Calculations on a La atom occupying a Hf lattice site complexed with the O vacancy (La_Hf–V_O) in ordered Hf0.5Zr0.5O2 (space group Pc) (polar orthorhombic, layer-by-layer Hf/Zr ordering on (001), defect charge 0, total spin 1/2, O site (nearest neighbors: 2 Hf + 1 Zr, avg. 2.11 Å), defect point group ≈ C1) with DFT-HSE06 yield a total hafnium spin population of 0.15 electrons, a total lanthanum spin population of 0.19 electrons, a total oxygen spin population of 0.32 electrons and a total zirconium spin population of 0.34 electrons.
With DD-PBE0 on HSE06 geometries, we obtain for Ta on Hf's site next to Y on Hf's site in monoclinic HfO2 (space group P21/c) (charge -1, spin 1/2, about C1 symmetry) a total hafnium spin population of 0.07 electrons, a total oxygen spin population of 0.25 electrons, a total tantalum spin population of 0.67 electrons and a total yttrium spin population of 0.00 electrons.
With DD-PBE0 on HSE06 geometries, we obtain for N on O's site next to Y on Hf's site in HfSiO4 (space group I41/amd) (charge 0, spin 1, about Cs symmetry) a total hafnium spin population of -0.02 electrons, a total nitrogen spin population of 1.70 electrons, a total oxygen spin population of 0.30 electrons, a total silicon spin population of 0.00 electrons and a total yttrium spin population of 0.01 electrons.